clean mixed-dimer InP(001)-(2×4) surface, neutral S atom on P's site, A = 2.77 nm² per surface cell by rev-vdW-DF2//r²SCAN+rVV10 (remark: r2SCAN+rVV10 missed its lab check; includes a rearrangement of the surface) -> segregation energy from the seventh atomic layer to the fifth atomic layer (negative if favourable) -0.15 eV